formula  system  method  remark  quadrupole coupling C_Q of ¹⁷O [MHz]
low-density non-crystalline InGaZnO4 (mass density 4.75 g/cm³)  O atom (bonded to 1 In and 3 Zn; 3.31 Å from the defect) at interstitial H (charge -1; as H on metal; nearest metals Ga at 1.6 Å, In at 2.3 Å, Zn at 2.7 Å, Ga at 3.0 Å and Ga at 3.0 Å)  HSE06 on r²SCAN geometries  such values missed their lab check; a learned potential made the glass; usually not the lowest form at this charge; includes a lasting rearrangement of the glass  3.05